An O atom (bonded to 1 In and 2 Ga; to 1 In, 2 Ga and 1 Zn without the defect; 3.19 Å from the defect) at interstitial H (charge +1; as a hydroxyl; nearest metals Ga at 2.3 Å, In at 2.6 Å, In at 2.7 Å, In at 2.9 Å and In at 2.9 Å) in amorphous In-Ga-Zn-O (In:Ga:Zn = 2:3:1) was studied in DFT-r2SCAN (remark: such values missed their lab check; a learned potential made the glass), where its oxygen-17 quadrupolar coupling C_Q equals 4.99 MHz and its asymmetry ηQ of the quadrupole coupling tensor equals 0.74.